Task: estimate the DFT (PBEsol) result for Ti$_{2}$Ru$_{2}$AsP [P$\bar{6}$] (constrained to the Hf$_{2}$Ru$_{2}$AsP lattice).
Answer: density of states within about 0.4 eV of the Fermi level 0.750 states/eV per atom

Task: estimate the PET-OMAD-S (machine-learned potential) result for hexagonal BaZrSe$_{3}$ [P6$_{3}$/mmc].
Answer: volume 27.3 Å³/atom

Q: What does PBE+rVV10L give for YScInN3 [P3m1]?
A: The volume is 13.0 Å³/atom.

Task: estimate the DFT (PBE) result for Co$_{3}$NiSi$_{8}$ [Pmmm].
Answer: longest distance from Co to its first shell of neighbours 2.331 Å